Calculated properties

Calculations on CCrMoN (R3m, #160) with r²SCAN yield a magnetic moment of 0.00 μB per atom.